Simulation summary

Within r2SCAN + Landauer transport, Ti segregated to the Σ3 (112)[11̄0] coherent twin STGB in body-centred cubic W (substituting for W, 1.36 solute atoms per nm²) (remark: this method missed its lab check on pure metals' clean boundaries; the solute hardly binds there; the solute's site lies off the boundary plane; the functionals differ widely on the added resistance; may not be converged) is found to have a solute-induced increase in specific grain boundary resistance of 0.087 fΩ m², a Sharvin-corrected specific resistance of 1.08 fΩ m², a mean electron reflection probability of 47.6 % and a G/A (Landauer) of 0.4393 ×10¹⁵ S/m².
Ru at the Σ9 (221)[1-10] symmetric tilt grain boundary in fcc Rh (substituting for Rh, 1.15 solute atoms per nm²) was studied in r2SCAN + Landauer transport (remark: this method missed its lab check on pure metals' clean boundaries; may not be converged), where its solute-induced increase in specific grain boundary resistance equals 0.018 fΩ m², its Sharvin-corrected specific resistance equals 0.422 fΩ m², its mean electron reflection probability equals 48.8 % and its G/A (Landauer) equals 1.155 ×10¹⁵ S/m².
the Mn_Ni substitutional defect at the (111) twin boundary of MnP-type NiSi (0.88 solute atoms per nm²) was studied in LDA + Landauer transport (remark: the same calculation in r2SCAN missed its lab check on pure metals' clean boundaries; what a magnetic solute adds depends strongly on the functional; may not be converged), where its solute-induced increase in specific grain boundary resistance equals 0.11 fΩ m², its Sharvin-corrected specific resistance equals 1.55 fΩ m², its mean electron reflection probability equals 49.2 % and its G/A (Landauer) equals 0.3169 ×10¹⁵ S/m².
Within r2SCAN + Landauer transport, Ag at a (112̄2)[11̄00] STGB in hcp Ru (substituting for Ru, 1.06 solute atoms per nm²) (remark: this method missed its lab check on pure metals' clean boundaries; may not be converged) is found to have a solute-induced increase in specific grain boundary resistance of 0.062 fΩ m², a Sharvin-corrected specific resistance of 0.454 fΩ m², a mean electron reflection probability of 43.3 % and a G/A (Landauer) of 0.9538 ×10¹⁵ S/m².
C interstitial at the asymmetric Σ27 (1 4̄ 1)/(1̄1 4̄ 5) grain boundary in fcc Ir (35.4° misorientation) (site ranked 105 of 148 from the most stable by a learned potential, 1.06 solute atoms per nm²) was studied in LAK + Landauer transport (remark: the same calculation in r2SCAN missed its lab check on pure metals' clean boundaries), where its solute-induced increase in specific grain boundary resistance equals 0.066 fΩ m², its Sharvin-corrected specific resistance equals 0.715 fΩ m², its average electron reflection coefficient, incident from the (1 4̄ 1) grain equals 59.3 %, its average electron reflection coefficient, incident from the (1̄1 4̄ 5) grain equals 58.5 % and its G/A (Landauer) equals 0.8235 ×10¹⁵ S/m².
the CsCl-type NiAl Σ3 (111)[11̄0] symmetric tilt boundary with Ag replacing Al (1.76 solute atoms per nm²) was studied in r2SCAN + Landauer transport (remark: this method missed its lab check on pure metals' clean boundaries; may not be converged), where its solute-induced increase in specific grain boundary resistance equals 0.079 fΩ m², its Sharvin-corrected specific resistance equals 0.778 fΩ m², its mean electron reflection probability equals 45.7 % and its G/A (Landauer) equals 0.5869 ×10¹⁵ S/m².
Within PBEsol + Landauer transport, cobalt incorporated on aluminum sites at the Σ9 symmetric tilt GB (plane (221), rotation axis [11̄0]) in CsCl-type RuAl (1.25 solute atoms per nm²) (remark: the same calculation in r2SCAN missed its lab check on pure metals' clean boundaries; what a magnetic solute adds depends strongly on the functional; the functionals differ on the solute's moment; may not be converged) is found to have a solute-induced increase in specific grain boundary resistance of 0.189 fΩ m², a Sharvin-corrected specific resistance of 1.01 fΩ m², a mean electron reflection probability of 58.1 % and a G/A (Landauer) of 0.5767 ×10¹⁵ S/m².